compound; space group; system; experiment; theory; result
orthorhombic LiAl7O2N6; Pmc21; -; -; r²SCAN; "shear modulus G 106 GPa; modulus of elasticity in tension 263 GPa"
monoclinic Hf31RuO64; Cm; -; -; r²SCAN; formation enthalpy -3.66 eV per atom
triclinic ReTe2 (rhenium ditelluride); P-1; -; -; HSE; calculated E_gap 0.88 eV
Li2GeO3; C2/c; -; -; GGA-PBEsol; net magnetization 0.00 μB/atom
orthorhombic Al2O3 (aluminum(III) oxide); Pna21; -; Al2O3 (sapphire, R-3c): band gap = 9.0 eV (300 K); r²SCAN; calculated smallest direct gap 5.99 eV
tetragonal Pd4Pt5Bi; I4/mmm; -; -; r2SCAN+rVV10; bulk modulus 206 GPa
PbAl2O4; Ama2; start: r²SCAN; -; GW (G0W0 from r2SCAN); calculated E_gap 6.33 eV
V2Mo4O17; P-1; -; -; r²SCAN; cell volume per atom 13.7 Å^3/atom
(105)-oriented tetragonal V2Re surface; I4/mmm; -; -; LDA; work function 4.57 eV
orthorhombic P4S3I2 (tetraphosphorus trisulfide diiodide); Pnma; -; -; HSE; calculated E_gap 2.43 eV
(131)-oriented monoclinic TiV5C6 surface; C2/m; -; -; r²SCAN; surface energy σ 1.43 J m⁻²
Sr12Ca4BiAs3Te10; Pm; -; -; HSE; calculated E_gap 0.71 eV